Calculated properties

Task: estimate the HSE06 on r²SCAN geometries result for an O atom (bonded to 3 In; 3.63 Å from the defect) at an O vacancy (charge +2; the missing O was bonded to 3 In and 1 Zn; nearest metals Zn at 1.8 Å, In at 2.5 Å, In at 2.7 Å, In at 2.7 Å and Zn at 3.0 Å) in a-InZnO (In:Zn = 1:1) (remark: such values missed their lab check; a learned potential made the glass; includes a lasting rearrangement of the glass).
Answer: oxygen-17 quadrupolar coupling C_Q 6.15 MHz

Task: estimate the PBEsol result for wurtzite AlN with Zn on 8.33% of the cation sites and Zr on 8.33% of the cation sites ((0001) film at -2% biaxial strain, one quasi-random Al40Zn4Zr4N48 cell, uniform polarization reversal through the layered hexagonal structure) (remark: not checked against measurements).
Answer: ferroelectric switching barrier 466.7 meV per formula unit, energy difference between the reversed and initial states at fixed dopant positions 3.5 meV per formula unit and ferroelectric polarization P_s along c, half of the total reversal 2P_s 135.1 μC/cm²

Task: estimate the spin-polarized r²SCAN+rVV10 on geometries relaxed without spin result for a shorted ZrO₂ FeCAP (Pca21 phase, (001) orientation) with RuAl(110) on both sides (8 cation planes thick, CsCl-type RuAl strained to fit the film, abrupt single-domain model, polarization counted from cubic fluorite) (remark: the same calculation in r2SCAN+rVV10 missed its lab check; includes any change in the interface's bonding).
Answer: n-type Schottky barrier for P away from the electrode relative to P toward it -0.41 eV

Q: What does HSE06-D3(BJ)//r²SCAN+rVV10 with a ωB97M-V cluster correction give for the etch step (*Ge)(*GeH)(*Si)Si(OH) + H2O(g) + H2O(g) → (*Ge)(*Si)Si(OH)2 + *GeH2 + H2O(g) (H2O breaking the Si-Ge dimer bond, with a second H2O as the proton's relay) on (100)-oriented Si₀.₅Ge₀.₅ with a 2×1 surface whose dimer atoms each carry one H (at the Si that starts bonded to O at 1.66, Si at 2.36, Ge at 2.40 and Ge at 2.46 Å, whose 2.46 Å bond breaks, 1.22 nm² cell) (remark: not checked against measurements; one random arrangement of the alloy)?
A: The coadsorption energy E_coads of both reactant molecules (negative = bound) is -0.83 eV, the reaction energy ΔE_r (free reactants → free products) is -1.10 eV, the energy of reaction from infinitely separated reactants to surface-bound products prior to desorption is -1.30 eV and the desorption energy E_des of the volatile product is 0.20 eV.

Task: estimate the harmonic transition-state theory on r²SCAN+rVV10//rev-vdW-DF2 result for CH₃NCH₂* dissociation to CH₃NCH* + H* at the (111) surface of nickel (remark: the same calculation in rev-vdW-DF2 missed its lab check on barriers).
Answer: log10 of the forward rate constant in s⁻¹ at 200 °C 12.5, log10 of the forward rate constant in s⁻¹ at 300 °C 12.6, log10 of the forward rate constant in s⁻¹ at 400 °C 12.7, log10 of the site-normalized backward rate constant in s⁻¹ at unit coverages, 300 °C 7.6 and log10 of the reaction probability per gas-surface collision at 300 °C 0.0

Task: estimate the HSE06 result for O on C's site next to Ti on Si's site in 4H-SiC (P63mc) (4H polytype, charge -1, spin 1/2, on the hexagonal site of C and the quasi-cubic site of Si, about Cs symmetry, nucleus: Si with 4 C at 1.85 to 1.89 Å, 2.93 Å from the atom with the most spin, mean of 2 alike) (remark: the isotropic part lacks core polarization).
Answer: ²⁹Si HFC A_xx (principal value of smallest magnitude) -21.3 MHz, intermediate-magnitude principal value of the ²⁹Si hyperfine tensor -21.8 MHz and largest-magnitude principal component of A(²⁹Si) -24.0 MHz

Q: What does BEEF-vdW on rev-vdW-DF2 geometries give for an ordered monolayer of the thiol C8H18S (R-SH → RS* + H*, R = octyl, H* on a surface anion) on bare monoclinic ZrO2(001) (3.73 molecules per nm², 1 per cell) (remark: this kind of calculation missed its lab check; such changes were mostly too negative; the surface may rebuild to a lower form)?
A: The surface-dipole contribution to the work function change on coating (vacuum-level step, no band bending) is -0.98 eV.

Q: What does HSE06 on r²SCAN geometries give for CdSe:I (wurtzite, P6₃mc) with I replacing 2.78% of the Se atoms (4.9×10²⁰ cm⁻³) (periodic array of neutral dopants, at the undoped r2SCAN+rVV10 lattice, no spin-orbit coupling) (remark: this method missed its lab check)?
A: The Fermi energy referenced to the VBM is 2.634 eV, the optical band gap widening is 1.233 eV, the electron optical effective mass is 0.314 m0 and the unscreened plasma frequency is 1.47 eV.

Task: estimate the r²SCAN+rVV10 result for the reaction O-H* + Nb(OEt)5 → O-Nb(OEt)4* + EtOH (first ligand exchange) on hydroxylated α-Al₂O₃(0001) slab carrying 15.3 bridging OH groups per square nanometre (1.37 nm² cell) (remark: charges from the smooth valence density).
Answer: net Bader charge of the reacting Nb at the TS 2.87 e

Task: estimate the rev-vdW-DF2 result for the bond-breaking step that turns adsorbed HfNBr₃ into adsorbed HfNBr₂ plus bromine adatom on Hf/N-terminated HfN(100) (remark: this method missed its lab check).
Answer: activation energy from the adsorbed reactant 0.46 eV

Task: estimate the PBEsol result for diffusion of the interstitial N along the (103)[010] symmetric tilt grain boundary in C11b WSi2 (remark: not checked against measurements).
Answer: segregation energy relative to the same defect in bulk WSi₂ (negative = favourable) -1.37 eV

Task: estimate the r²SCAN+rVV10 result for the band of the As-H stretch of AsH2 bonded to Ge (one mode per cell) at the reacting site after the step AsH3(g) → AsH2* + H* (at two bonded surface atoms (bare Ge and bare Ge)) on Si(110) covered with hydrogen except at the reacting site (1.3 nm² cell) (remark: the product may have lower forms).
Answer: bond length averaged over the stretching bonds 1.515 Å and k_∥ (Cartesian, interatomic, along the bond) 17.2 eV/Å²

Task: estimate the r2SCAN result for a Ga atom (neighbours O at 1.82, 1.84, 1.85 and 1.91 Å; nearest metal Ga at 2.89 Å; 3.97 Å from the defect) at an O vacancy holding one H (charge 0; as H on metal; the missing O was bonded to 3 Ga; nearest metals Ga at 1.8 Å, Ga at 2.3 Å, Ga at 2.8 Å, Ga at 3.1 Å and Ga at 3.6 Å) in Ga₂O₃ with an amorphous structure (remark: a learned potential made the glass; this form is never the stable one in HSE06).
Answer: s-orbital spin population in the atom's PAW sphere 0.013 electrons, spin-up minus spin-down p occupancy of the atom's PAW sphere 0.012 electrons and d-orbital spin population in the atom's PAW sphere 0.001 electrons

Q: What does r²SCAN+rVV10 on r²SCAN geometries give for (112̄0) cleavage of LiTaO₃ (lithium metatantalate) (R3c) (LiNbO3-type structure, a corrugated cut whose sides interlock by 0.72 Å, with O outermost on both sides) (remark: not checked against measurements)?
A: The unrelaxed work of separation (both surfaces combined) is 5.51 J/m² and the rigid-block cohesive strength estimated at the separation of maximum traction in r2SCAN is 35.5 GPa.

Task: estimate the r²SCAN with HSE06 band edges result for K incorporated on the Ti sublattice in tetragonal TiPbO3 (in the growth that favours it most, with chemical potentials relative to the elements of -2.38 eV for K and -8.05 eV for Ti) (remark: not converged with the cell's size; not checked against measurements).
Answer: formation energy in the -1 charge state with the Fermi level at the valence band maximum 5.02 eV, formation energy in the -3 charge state with the Fermi level at the valence band maximum 5.97 eV and formation energy ΔE_f with the Fermi level at the center of the bandgap 1.39 eV

Task: estimate the PBE0-D3(BJ)//ωB97X-D3(BJ) result for the gas-phase dissociation IrCp(CO)(thf) → IrCp(CO) + THF (thf: tetrahydrofuran) (remark: not checked against measurements; a ground state's spin is unsure).
Answer: bond dissociation energy at 0 K 1.09 eV

Task: estimate the LAK on r²SCAN geometries result for a Zn atom (neighbours O at 1.90, 2.03 and 2.20 Å; H at 1.68 Å; nearest metal Zn at 2.68 Å; 1.68 Å from the defect) at an O vacancy holding one H (charge 0; as H on metal; the missing O was bonded to 2 In and 1 Zn; nearest metals In at 2.1 Å, Zn at 2.2 Å, In at 2.4 Å, Ga at 3.1 Å and Ga at 3.8 Å) in reduced-density amorphous InGaZnO₄ (ρ = 4.75 g cm⁻³) (remark: a learned potential made the glass; it may ionize in a larger cell; this form is never the stable one in HSE06).
Answer: s-orbital spin population in the atom's PAW sphere 0.006 electrons, spin-up minus spin-down p occupancy of the atom's PAW sphere 0.005 electrons and d-orbital spin population in the atom's PAW sphere 0.005 electrons

Task: estimate the r2SCAN result for Ar at the Σ5 (210)/[001] symmetric tilt GB in body-centred cubic Mo (substituting on the most compressed Mo site, one solute atom per 0.89 nm²) (remark: this method missed its lab check).
Answer: solute binding energy relative to a substitutional site in bulk Mo, negative if bound -0.99 eV

Task: estimate the PBEsol on HSE06 geometries result for Tc on Ti's site in rutile TiO2 (P42/mnm) (charge -2, spin 3/2, about Cs symmetry, nucleus: O with 2 Ti at 1.93 to 1.95 Å and 1 Tc at 2.00 Å, 2.0 Å from the atom with the most spin) (remark: this charge is never the stable one).
Answer: isotropic hyperfine interaction with the oxygen-17 nucleus 1.09 MHz, uniaxial hyperfine constant b of the oxygen-17 nucleus (A∥ = a + 2b) 1.53 MHz, ¹⁷O quadrupolar coupling constant C_Q -2.10 MHz and net spin within the atom's Voronoi cell 0.080 electrons

Task: estimate the r²SCAN+rVV10 result for an isolated slab with 8 metal-atom layers built from bulk P42/nmc Hf₀.₅Zr₀.₅O₂ in the (100) orientation (indexed on a 3.6 × 3.6 × 5.2 Å cell, Hf and Zr in alternate planes, with 1 × (O added as a peroxide) on each face per 37 Å² cell) (remark: not checked against measurements; only metastable; rough).
Answer: singlet-to-triplet excitation energy 3.9 eV

Task: estimate the PBEsol on r²SCAN geometries result for interstitial vanadium diffusion in RuSi (ruthenium monosilicide) (Pm3̄m) (remark: not checked against measurements).
Answer: ΔE (true interstitial − most stable form, on a host atom's site) 0.03 eV

Q: What does r²SCAN+rVV10 give for cation-deficient wurtzite Zn₀.₆₇Mg₀.₃₃O with 2.08% of cation sites vacant to compensate Ga on 4.17% of cation sites (stress-free, one quasi-random Zn29Mg16Ga2O48 cell) (remark: not checked against measurements)?
A: The unit-cell dimension a is 3.241 Å and the cell parameter c is 5.146 Å.

Task: estimate the LAK on r²SCAN geometries result for an O atom (bonded to 4 Zn; 2.77 Å from the defect) at interstitial H (charge -1; as a hydroxyl; nearest metals Zn at 2.2 Å, Zn at 2.4 Å, Zn at 2.4 Å, Zn at 2.4 Å and Zn at 2.8 Å) in amorphous Ga-Zn oxide (Ga:Zn = 1:5) (remark: such values missed their lab check; a learned potential made the glass; it may ionize in a larger cell; metals trap two of the electrons, and in HSE06 such forms are almost never as stable as charge +1; includes a lasting rearrangement of the glass; the sign means little, as η is near 1).
Answer: oxygen-17 quadrupolar coupling C_Q 1.39 MHz

Task: estimate the optB86b-vdW result for a bilayer of H-WSeTe (Se-W-Te from the bottom) on H-WSeTe (Te-W-Se from the bottom) in AbA AbA stacking (sites lettered from the bottom, anions in capitals) (remark: not checked against measurements; sensitive to the choice of valence shells).
Answer: ΔE relative to AbA BcB stacking 84.61 meV per unit cell and interlayer distance between facing atomic planes 3.775 Å

Task: estimate the harmonic transition-state theory on optB88-vdW//rev-vdW-DF2 result for CHCCCHO* dissociation to CHCCCO* + H* at the (100) surface of iridium (remark: the same calculation in rev-vdW-DF2 missed its lab check on barriers).
Answer: log10 of the forward rate constant in s⁻¹ at 200 °C 8.1, log10 of the forward rate constant in s⁻¹ at 300 °C 9.1, log10 of the forward rate constant in s⁻¹ at 400 °C 9.8 and log10 of the site-normalized backward rate constant in s⁻¹ at unit coverages, 300 °C 5.9

Task: estimate the r²SCAN+rVV10 result for a Si dangling bond (backed by three Si, a centre of the Pb family) near the interface of SiO₂/Si(001) (0.9 Å into the Si from interface 1, total charge 0, reaction: Si-H + H′2 → Si-H′ + HH′) (remark: one path at one site in one model; the same calculation in HSE06 missed its lab check).
Answer: E_TS − E_IS 2.64 eV, reverse barrier 2.49 eV and ΔE = E_final − E_initial 0.15 eV

Q: What does r2SCAN give for nickel diffusion by exchange with a vacancy in Ti (titanium) (P6₃/mmc) (on Ti's site, paired with a vacancy of Ti) (remark: not checked against measurements; a lower path may be missing)?
A: The in-plane migration barrier, (001) plane is 0.92 eV and the highest saddle-point energy for solute jumps, relative to the most stable solute–vacancy pair is 0.92 eV.

Q: What does ωB97M-V//ωB97X-D3(BJ) give for the gas-phase ion-pair formation e⁻ + As(NMe2)2 → As(NMe2)⁻ + NMe2⁺ (rearranged) + e⁻ (remark: not checked against measurements)?
A: The thermochemical threshold E_th(0 K) is 7.25 eV.

Q: What does optB88-vdW on rev-vdW-DF2 geometries give for an ordered monolayer of the phosphonic acid C12H11O3P (R-PO(OH)2 → RPO3H* + H*, R = biphenyl-4-yl, H* on a surface anion) on adsorbate-free wurtzite-structure ZnO(101̄0) (2.39 molecules per nm², 2 per cell) (remark: not checked against measurements; protons moved, so the layer isn't quite the equation's product)?
A: The ΔE_rxn per molecule (vs uncoated surface + gas, negative if favourable) is -4.13 eV.

Q: What does RPBE//rev-vdW-DF2 give for the decomposition of SiH₂I₂* to SiHI₂* + H* over silicon-terminated tetragonal MoSi₂(112) with preadsorbed iodine (5.6 atoms/nm²) (1.24 nm² cell) (remark: the surface itself rearranges; the layer rearranges into a higher form than its reference, and a lower one may exist; the barrier may be far too high, as the path may not begin at the reactant's lowest pose; the search may have missed a lower arrangement of the layer)?
A: The E_TS − E(separately adsorbed products) is 1.24 eV.

Task: estimate the HSE06 result for C on N's site next to Ti on Al's site in wurtzite AlN (P63mc) (charge -1, spin 1/2, about Cs symmetry, nucleus: Al with 4 N at 1.85 to 1.91 Å, 3.14 Å from the atom with the most spin, mean of 2 alike) (remark: the isotropic part lacks core polarization).
Answer: ²⁷Al principal hyperfine constant A_ii (smallest in magnitude) 7.92 MHz, aluminum-27 A-tensor principal value ranked second by magnitude 9.16 MHz and principal ²⁷Al hyperfine coupling of largest magnitude 11.7 MHz

Q: What does TASK give for a near-interface O interstitial at Al₂O₃ on GaN(0001) (3.8 Å into the amorphous Al2O3 from interface 1, the Ga face, (0001), of GaN against Al2O3, bonded to 2 Al + 1 O at charge 0, bonded to 3 Al at charge -2) (remark: one site in one model; shallow levels aren't counted)?
A: The most stable defect charge state with the Fermi energy at the valence-band maximum of GaN is 0.00 e and the charge state with the lowest formation energy for E_F at the CBM of GaN is -2 e.